| Crystal | Symmetry | Case | Theory | Remark | Electron affinity [eV] |
|---|---|---|---|---|---|
| Pb2Sn2SeTe3 | R-3m | (10-10) surface, 6.4 Å film | HSE12 | - | 4.18 |
| SnGe2Se2Te | Cmc21 | (100) surface, 8.7 Å film | DFT-LDA | - | 4.01 |
| RbBeCl3 | Cmc21 | (010) surface, 20.6 Å film | GGA-PBEsol | - | 1.68 |
| CaSn2S5 (calcium tin sulfide) | Pmmn | 2D form, thickness 1 layer | N12 | - | 4.72 |
| YTaO4 (yttrium tantalum oxide) | Pmn2_1 | (100)-oriented surface, 5.3-Å-thick slab | r²SCAN | - | 2.64 |
| Pb3Sn2SeTe4 | Imm2 | (100)-oriented surface, 8.9-Å-thick slab | r²SCAN+rVV10 | - | 3.89 |
| NaLiZnO2 | C2/m | (100) surface, 10.5 Å film | HSE | - | 1.60 |
| GdSI | Pmmn | 2D form, 2 ML | rVV10 | - | 5.03 |
| SnI2O6F2 | P2_1 | 2D form, 2 ML | HSE06+D3 | doubtful | 3.23 |
| CaPS3 | R-3 | 2D form, 4 ML | SCAN+rVV10 | - | 3.91 |
| Cd4HgS4Se | Cm | (010)-oriented surface, 4.2-Å-thick slab | r²SCAN+rVV10 | - | 3.88 |
| In2Al2AsSb3 | P1 | (010)-oriented surface, 4.4-Å-thick slab | GGA-PBEsol | - | 3.73 |
| AgInSe2 (silver indium selenide) | R3m | (11-20)-oriented surface, 4.3-Å-thick slab | vdW-DF-C09 | - | 3.87 |
| Li2TlCl3 (lithium thallium chloride) | Immm | (010)-oriented surface, 10.2-Å-thick slab | DFT-LDA | - | 3.10 |
| PbSnSTe | Cm | (010)-oriented surface, 4.3-Å-thick slab | r²SCAN | - | 3.34 |
| BaCuAs (barium copper arsenide) | I4_1md | (110)-oriented surface, 4.7-Å-thick slab | GGA-PBEsol | - | 2.73 |